In2B5N6P [#160] by GGA-PBEsol -> elastic constant C33 505.0 GPa, elastic constant C44 100.6 GPa, Hill-averaged Poisson ratio 0.314, aggregate compressional wave velocity VP 7.963 km/s, vt (polycrystal) 4.149 km/s, Debye temperature from elastic constants 661.5 K
Pb4GeTe5 [#139] by GGA-PBEsol -> elastic constant C33 130.6 GPa, elastic constant C44 15.08 GPa, Hill-averaged Poisson ratio 0.241, aggregate compressional wave velocity VP 3.235 km/s, vt (polycrystal) 1.889 km/s, Debye temperature from elastic constants 196.5 K
CuZrGe [#139] by GGA-PBEsol -> elastic constant C33 286.4 GPa, elastic constant C44 73.90 GPa, orientationally averaged ρλ figure of merit 18.25 10⁻¹⁶ Ω m², bulk resistivity × MFP, basal plane 16.95 10⁻¹⁶ Ω m², Hill-averaged Poisson ratio 0.251, aggregate compressional wave velocity VP 5.772 km/s
SrMgAu2Si2 [#164] by HSE -> elastic constant C33 86.14 GPa, elastic constant C44 32.62 GPa, Hill-averaged Poisson ratio 0.274, aggregate compressional wave velocity VP 4.170 km/s, vt (polycrystal) 2.329 km/s, Debye temperature from elastic constants 283.0 K
Hf2ZnGa3 [#166] by GGA-PBEsol -> elastic constant C33 259.5 GPa, elastic constant C44 88.84 GPa, isotropically averaged Drude plasma energy 3.059 eV, intraband plasma frequency ωp (E ∥ ab) 3.145 eV, c-axis Drude plasma frequency 2.879 eV, orientationally averaged ρλ figure of merit 21.86 10⁻¹⁶ Ω m²
AlRuAs [#129] by HSEsol -> elastic constant C33 352.4 GPa, elastic constant C44 59.84 GPa, Hill-averaged Poisson ratio 0.279, aggregate compressional wave velocity VP 6.141 km/s, vt (polycrystal) 3.400 km/s, Debye temperature from elastic constants 453.6 K
La2Pd3Ge [#166] by GGA-PBEsol -> elastic constant C33 173.4 GPa, elastic constant C44 19.37 GPa, Hill-averaged Poisson ratio 0.368, aggregate compressional wave velocity VP 4.099 km/s, vt (polycrystal) 1.874 km/s, Debye temperature from elastic constants 234.2 K
AuAlI4 [#82] by GGA-PBEsol -> elastic constant C33 18.26 GPa, elastic constant C44 9.63 GPa, Hill-averaged Poisson ratio 0.228, aggregate compressional wave velocity VP 1.791 km/s, vt (polycrystal) 1.063 km/s, Debye temperature from elastic constants 104.8 K